4H-SiC, O_C-H_i pair, in its lowest form at each charge by DFT-HSE06 (remark: the pair may not be bound; not checked against measurements) → min eig(P_ij), elastic dipole tensor, q = +3, E_F − E_VBM = 0 (positive for expansion) -6.5 eV, elastic dipole tensor, middle principal component, q = +3, E_F at VBM, positive if the defect expands the lattice 3.7 eV, most positive principal value of the elastic dipole tensor for charge state +3, Fermi level pinned at the VBM (positive for an expansive defect) 8.0 eV